Formula	Space group	Functional	Remark	Result
BaCuSi(10$\bar{1}$2) surface	P6$_{3}$/mmc, No. 194	GGA-PBE	-	surface energy γ 0.58 J m⁻²
lutetium (Lu)	P6$_{3}$/mmc, No. 194	GGA-PBE	-	E$_{form}$ 0.00 eV atom⁻¹
Pd$_{8}$AuBi	P4/m, No. 83	r²SCAN+rVV10	-	density 13.25 g/cm^3; E$_{compound}$ − E$_{competing}$ phases 4 meV atom⁻¹; cohesive energy 4.34 eV atom⁻¹; DOS at E$_{F}$ 0.66 per eV per atom
YNi$_{4}$In	F$\bar{4}$3m, No. 216	r²SCAN	-	volume 14.2 Å³/atom
Sc4O4SeS	P2/m	HSE	-	calculated band gap 2.59 eV
dilute solid solution of aluminum in copper held at 620 °C and +1.5 GPa	-	PBEsol barriers and modes in the five-frequency model	positive pressure is hydrostatic tension	common logarithm of the diffusion constant of the solute in cm²/sec -12.88
NaYCl$_{4}$	P2/c, No. 13	r²SCAN+rVV10	-	magnetic moment per atom 0.00 μB per atom
BaIr$_{2}$Ge$_{2}$	I4/mmm, No. 139	GGA-PBE	-	E$_{form}$ -0.61 eV atom⁻¹